First-principles data

Q: What does PBEsol on r2SCAN+rVV10 geometries give for a (101)-oriented TiO₂/SnO₂ superlattice in the rutile structure (period of 3 + 1 cation planes, relaxed to zero stress, Pc symmetry, axes referred to ideal rutile) (remark: not checked against measurements; the rutile cell can't hold a distortion that may lower it)?
A: The mean Ti Born charge Z* parallel to a is 5.77 e, the average Born dynamical charge of Ti along b is 5.86 e, the average Born effective charge of Ti along the c axis is 6.71 e, the mean Sn Born charge Z* parallel to a is 4.53 e, the average Born dynamical charge of Sn along b is 4.42 e and the average Born effective charge of Sn along the c axis is 5.89 e.